LAK on r²SCAN geometries run on amorphous InGaZnO4, O atom (bonded to 1 In, 1 Ga and 2 Zn; 2.91 Å from the defect) at an O vacancy holding two H (charge 0; as two H on metals; the missing O was bonded to 3 In and 1 Zn; nearest metals In at 1.8 Å, Zn at 2.0 Å, In at 2.2 Å, In at 2.6 Å and Ga at 3.5 Å) (remark: such values missed their lab check; a learned potential made the glass; includes a lasting rearrangement of the glass) finished: electric quadrupole coupling constant C_Q of the O-17 nucleus = 3.36 MHz